We ran band alignment (HSE06, as a correction to r2SCAN+rVV10) on hexagonal perovskite Ba$_{5}$Ta$_{4}$O$_{15}$(0001) surface (against: ZnO) and found that its HSE06 CBO vs. ZnO is 3.15 eV, its E$_{v}$(ZnO) − E$_{v}$ at the HSE06 level is -1.19 eV and its lowest carrier injection barrier from ZnO calculated with the HSE06 hybrid functional is -1.19 eV.